* Cu2InAlS4 in I-4: hybrid DFT (HSE06) calculated least direct gap 2.11 eV, calculated band gap with spin-orbit coupling 2.10 eV, density 4.11 g/cm³, energy above competing phases 3 meV/atom
* Ti47In16Sb in #8: DFT (r2SCAN) volume 18.4 Å³/atom
* BaBS3(11-1) surface in #14: r2SCAN+rVV10 surface energy 0.50 J/m2
* HfTaN in P4/nmm: DFT (PBEsol) shear modulus 105 GPa, Young's modulus 275 GPa
* ScRh3As(001) surface in #107: the study of adsorption in HSE06+D4 (starting from r2SCAN's structures) adsorption energy of H by HSE06+D4 -0.98 eV
* BiSbTe3 in #10, palladium in an interstitial position: the study of a defect (r2SCAN+rVV10, against HSE06's band edges) defect's formation energy in mid-gap, under the growth that favours it 1.07 eV, interstitial's formation energy in mid-gap, from its element 0.21 eV
* Na2TaNiSe4 in C2/c: r2SCAN+rVV10 largest atomic moment 0.83 μB, magnetisation 0.00 T, lead of parallel spins over the best other order -5 meV per magnetic atom
* Ca2ZnAsN in P4/mmm, (211) surface: DFT (r2SCAN) surface energy 0.91 J/m2
* Fe14CoGe in #65: DFT (r2SCAN) largest atomic moment 2.82 μB, magnetisation 2.39 T, size of the spin polarisation at Fermi level 39 %, lead of parallel spins over the best other order 98 meV per magnetic atom
* Li4As2O7 in #2: hybrid DFT (HSE06) net moment 0.00 μB/atom
* K3OBr in Pm-3m: DFT (r2SCAN) net moment 0.00 μB/atom
* In27AsP26 in #216: an optimally tuned hybrid (PBE-based) tuned share of exact exchange at short range 25.7 %, spread of the Wannier function that it's tuned on 3.21 Å²
* RbZnP(0001) surface in #194: DFT (r2SCAN) surface energy 0.47 J/m2
* ordered Sc1.5In0.5N in #194: DFT (r2SCAN) shear modulus 93 GPa, Young's modulus 225 GPa
* Mn3SiO4F2 in #62: r2SCAN+U bulk modulus 117 GPa
* Li8Fe4O11 in P1, neutral Li vacancy, Li-rich: DFT (r2SCAN) defect formation energy 3.15 eV
* Pa2Mo in #139: DFT (r2SCAN) net moment 0.00 μB/atom
* CaRh2Sn4 in #62: DFT (r2SCAN) energy of formation -0.58 eV/atom
* Co47Ga16Sn in #42: DFT (r2SCAN) density 8.93 g/cm³, energy above competing phases 22 meV/atom, cohesive energy 4.30 eV/atom, states at Fermi level 0.66 per eV per atom
* AcAlO3(211) surface in #221: HSE06, as a correction to r2SCAN+rVV10 ionisation energy by HSE06 7.09 eV, electron affinity by HSE06 at the most stable face 1.49 eV
* PrPt4B in #191: DFT (r2SCAN) shear modulus 71 GPa, Young's modulus 190 GPa
* BaAu2Zn3 in #12, boron in an interstitial position: DFT (r2SCAN) binding energy of one added B atom -1.57 eV, volume that one added B atom takes up 17.5 Å³, change of the cell's net moment with one B atom added 0.00 μB
* Pd4S in #114: r2SCAN+rVV10 energy of formation -0.23 eV/atom; vs expt.: formation enthalpy -67 kJ/mol (298 K)
* Sr3In2P4 in #58, atoms: as cut: G₀W₀@r2SCAN calculated band gap by G0W0 1.54 eV